| compound | theory | remark | valence offset (film less substrate) [eV] | conduction offset (film less substrate) [eV] |
|---|---|---|---|---|
| P63/mmc WSe2(0001) on R-3m Sr3V2O8(0001) | r2SCAN+rVV10 with HSE06 band edges | - | 0.81 | -3.01 |
| CuI(100) (F4̄3m) on a MgSiAs₂(001) (I4̄2d) substrate, lattice match 2 | HSE06 | not checked against measurements | 0.78 | 1.57 |
| F-43m CuBr(110) on P-4m2 Ga2AsP(112) [zincblende (110)], fit 2 | r2SCAN+rVV10 with dielectric-dependent hybrid r2SCAN band edges | not checked against measurements | -0.66 | 0.17 |
| IrF₃(0001) (R3̄c) on a Ba₃As₂O₈(0001) (R3̄m) substrate | r2SCAN+rVV10 with HSE06 band edges | - | 1.77 | -1.27 |
| ZnSe(110) (F4̄3m) on a MoO₃(100) (Pnma) substrate | r2SCAN+rVV10 with HSE06 band edges | - | 2.63 | 1.76 |
| ScAuSn(100) (F4̄3m) on a CuAlO₂(011̄2) (R3̄m) substrate | r2SCAN+rVV10 with HSE06 band edges | - | 2.31 | -1.03 |
| Sr₃Sn₂O₇(001) (Cmcm) on a ScAl₃N₄(010) (Cm) [wurtzite (11-20)] substrate | r2SCAN+rVV10 with HSE06 band edges | - | -1.55 | -2.46 |
| KZnF₃(110) (Pm3̄m) on a LaInO₃(100) (Pnma) substrate | r2SCAN+rVV10 with HSE06 band edges | - | -1.70 | 0.33 |